Calculated properties

MgMn$_{2}$HgTe$_{4}$ (space group Pm)
functional: PET-OMat-S (machine-learned potential)
remark: not the ground state
mean atomic volume: 33.8 Å^3/atom

orthorhombic LaLuO$_{3}$, [100] axis strained uniaxially by -2%
functional: PET-OMat-S (machine-learned potential)
mean atomic volume: 14.6 Å^3/atom